First-principles data

Q: What does TASK give for O_i near the a-HfO2/a-InGaZn4O7 interface (host a-HfO2, depth from interface 2: 0.1 Å, bonded neighbors: 1 O at q = +2, 2 Hf and 1 In at q = -2) (remark: one site in one model; the same calculation in HSE06 missed its lab check)?
A: The trap energy E_T − E_V for the +1/0 transition, with respect to the a-InGaZn4O7 valence band is 1.11 eV.